Q: What does r2SCAN, against HSE06's band edges give for an interstitial O atom (O_i) in wurtzite-stannite Cu2HgGeS4 in Pmn21, No. 31?
A: The acceptor ionization energy is 1.11 eV and the depth of the defect's deepest level from the nearer band edge is 0.07 eV.

Task: estimate the a hydrogen-like model (on r2SCAN's band mass) result for Li on the Mg site (Li_Mg) in MgTiN2 in R-3m, No. 166 (remark: a hydrogen-like estimate).
Answer: acceptor ionization energy 0.00 eV and depth of the defect's deepest level from the nearer band edge 0.00 eV

Task: estimate the r2SCAN+rVV10, against HSE06's band edges result for Hg on the Al site (Hg_Al) in GaAl3Sb4 in P-43m, No. 215.
Answer: acceptor ionization energy 0.14 eV and depth of the defect's deepest level from the nearer band edge 0.14 eV

Task: estimate the r2SCAN+rVV10, against HSE06's band edges result for Cu on the Hg site (Cu_Hg) in HgZn3Te4 in Pmn21, No. 31.
Answer: acceptor ionization energy 0.31 eV and depth of the defect's deepest level from the nearer band edge 0.31 eV

Task: estimate the r2SCAN+rVV10, against HSE06's band edges result for Cr on Pt's site in alpha-PtO2 in P-3m1.
Answer: acceptor ionization energy 1.44 eV, depth of the defect's deepest level from the nearer band edge 1.44 eV and defect emission peak energy 1.36 eV

Q: What does r2SCAN, against HSE06's band edges give for an interstitial H atom (H_i) in Bi14Mo5O36 in C2, No. 5?
A: The acceptor ionization energy is 2.84 eV and the formation energy of interstitial H⁺ with the Fermi level at the valence band maximum (H2 gas reference) is -1.51 eV.

Q: What does r2SCAN, against HSE06's band edges give for Na on the Zn site (Na_Zn) in zinc silicate-IV?
A: The acceptor ionization energy is 1.31 eV and the depth of the defect's deepest level from the nearer band edge is 1.31 eV.

Task: estimate the r2SCAN+rVV10, against HSE06's band edges result for Cu on Be's site in HgBeTe2 in I-42d.
Answer: acceptor ionization energy 0.09 eV and depth of the defect's deepest level from the nearer band edge 0.09 eV

Q: What does r2SCAN, against HSE06's band edges give for Cd on the Al site (Cd_Al) in Cu2Al2Se3S in C2, No. 5?
A: The acceptor ionization energy is 0.12 eV and the depth of the defect's deepest level from the nearer band edge is 0.12 eV.

Q: What does a hydrogen-like model (on r2SCAN+rVV10's band mass) give for As on the Se site (As_Se) in Ga4SnSb2Se in I-42m, No. 121 (remark: a hydrogen-like estimate)?
A: The acceptor ionization energy is 0.02 eV and the depth of the defect's deepest level from the nearer band edge is 0.02 eV.

Q: What does r2SCAN, against HSE06's band edges give for Si on the P site (Si_P) in Ga3AlP4 in P-43m, No. 215?
A: The acceptor ionization energy is 0.33 eV and the depth of the defect's deepest level from the nearer band edge is 0.33 eV.

Task: estimate the r2SCAN, against HSE06's band edges result for Ga on the Ni site (Ga_Ni) in Mg6NiO8 in Fm-3m, No. 225.
Answer: acceptor ionization energy 1.22 eV, depth of the defect's deepest level from the nearer band edge 1.22 eV, defect emission peak energy 1.27 eV and classical capture barrier 0.58 eV

Task: estimate the r2SCAN, against HSE06's band edges result for As on the S site (As_S) in Ag2ZnIn2S5 in Cm, No. 8.
Answer: acceptor ionization energy 0.86 eV, depth of the defect's deepest level from the nearer band edge 0.38 eV, defect emission peak energy 0.65 eV and classical capture barrier 0.49 eV

Q: What does r2SCAN, against HSE06's band edges give for Mg on the Sc site (Mg_Sc) in Sc3RhO6 in R-3, No. 148?
A: The acceptor ionization energy is 0.80 eV and the depth of the defect's deepest level from the nearer band edge is 0.80 eV.

Q: What does r2SCAN, against HSE06's band edges give for Y on the Ti site (Y_Ti) in Zr2TiO6 in P42/mnm, No. 136?
A: The acceptor ionization energy is 0.22 eV and the depth of the defect's deepest level from the nearer band edge is 0.22 eV.

Q: What does r2SCAN, against HSE06's band edges give for P on the S site (P_S) in calcium zinc oxysulfide in P63mc, No. 186?
A: The acceptor ionization energy is 1.37 eV, the depth of the defect's deepest level from the nearer band edge is 1.37 eV, the defect emission peak energy is 1.99 eV and the classical capture barrier is 1.44 eV.